Simulation summary

- surface reaction N₂O_ads → N₂_ads + O_ads on Ru(0001) with 2.0 × 10¹⁴ cm⁻² of preadsorbed CH₂CHCHCH₂, periodic surface cell of 1.02 square nanometres: r2SCAN+rVV10//rev-vdW-DF2 (remark: not checked against measurements) reaction energy with each species adsorbed separately -2.78 eV
- 4H-SiC in P63mc, Ti on Si's site next to a vacancy of Si, on the hexagonal site of Si and the quasi-cubic site of Si, net spin 2 μB at charge 0 and 3 μB at charge -1, in a metastable form at charge 0: DD-r2SCAN (remark: the same atoms are lower as another defect; may be a broken-symmetry spin state; the spin is unsure; the pair isn't bound at some charges) mass-weighted atomic displacement between the relaxed 0 and -1 charge states 0.63 amu^½ Å, max. atomic displacement, 0/-1 0.05 Å